We ran DFT-r2SCAN on CuO14P4Ru2 (P-1, No. 2) and found that its mean on site force constant (Cu) is 111 N/m, its mean on site force constant (Ru) is 523 N/m, its mean on site force constant (P) is 922 N/m and its mean on site force constant (O) is 361 N/m. We ran DFT-r2SCAN on Cr2P2Sr (I4/mmm, No. 139) and found that its mean on site force constant (Sr) is 59 N/m, its mean on site force constant (Cr) is 160 N/m and its mean on site force constant (P) is 143 N/m.